{"formula": "triclinic MgCd₆HgTe₈", "sg": "P1, #1", "case": "Vac_Cd⁰ (site 2 of 6), 32-atom cell, from the pure elements", "xc": "PET-OMAD-S (machine-learned potential)", "formation energy E_f [eV]": 2.29}
{"formula": "tetragonal ScCoBN", "sg": "P4/nmm, #129", "xc": "r2SCAN", "near-Fermi-level density of states (DOS, window half-width ≈ 0.4 eV) [states/eV per atom]": 0.331}
{"formula": "FeCoPd2Ni5", "sg": "Cm", "xc": "r2SCAN", "bulk modulus K [GPa]": 201}
{"formula": "RbLi2F3", "sg": "I4/mmm", "xc": "MS-B86bl", "reciprocal of the direction-averaged inverse hole effective mass [m₀]": 2.331}
{"formula": "monoclinic CsTiTe₂", "sg": "C2/c, #15", "xc": "r2SCAN+rVV10", "remark": "doubtful", "reciprocal of the direction-averaged inverse hole effective mass [m₀]": 3.931}
{"formula": "La2Co2GeSi", "sg": "P4mm", "case": "Ga substituting for Ge, 1 in 4", "xc": "PBEsol+DMFT", "maximum PM-phase persistent d-shell moment [μ_B]": 0.296, "largest instantaneous d-shell magnetic moment [μ_B]": 1.432}
{"formula": "orthorhombic In₇AlSb₈", "sg": "Amm2, #38", "case": "Vac_In⁰ (site 2 of 4), 32-atom cell", "xc": "LDA", "theoretical gap between the highest occupied and lowest unoccupied levels [eV]": 0.000}
{"formula": "Ti6AlSnC2", "sg": "Fm-3m", "xc": "HSE06", "longitudinal wave speed cL in a polycrystal [km/s]": 7.436, "transverse wave speed cT in a polycrystalline solid [km/s]": 4.118, "elastic Debye temperature θD [K]": 559.3}
{"formula": "monoclinic P₂Se₃", "sg": "P2₁/c, #14", "xc": "HSE06+D3", "theoretical band gap Eg [eV]": 2.79}
{"formula": "rhombohedral Zn₂InAl₃O₈", "sg": "R3̄m, #166", "case": "Zn_Al⁰, 28-atom cell", "xc": "MS-B86bl", "theoretical largest eigenvalue gap in the neighborhood of the Fermi level [eV]": 2.600, "theoretical gap between the highest occupied and lowest unoccupied levels [eV]": 0.000}
{"formula": "trigonal HfPdNiAl", "sg": "P3̄m1, #164", "case": "Alᵢ⁰, 32-atom cell, from the pure elements", "xc": "HSE06", "remark": "doubtful: it includes the strain energy of another functional's geometry", "formation energy E_f [eV]": 0.19}
{"formula": "tetragonal RuIrCuAl", "sg": "P4mm, #99", "xc": "PBEsol", "enthalpy of formation [eV atom⁻¹]": -0.17}